Computed values

Q: What does HSE06 on r²SCAN geometries give for an O atom (bonded to 1 In and 2 Ga; 3.39 Å from the defect) at interstitial H (charge -1; as H on metal; nearest metals In at 1.7 Å, Ga at 1.9 Å, Ga at 2.9 Å, In at 3.4 Å and In at 3.5 Å) in non-crystalline InGaZnO4 (remark: such values missed their lab check; a learned potential made the glass; usually not the lowest form at this charge)?
A: The quadrupole coupling C_Q of ¹⁷O is 5.77 MHz.